Bi diffusion along the Σ11 (113)[1-10] symmetric tilt grain boundary in fcc Cu by RPBE (remark: the same calculation in r2SCAN missed its lab check) => E_m(Bi_Cu–V_Cu) along [1-10] 1.09 eV, E_m(Bi_Cu–V_Cu) along [33-2] 1.25 eV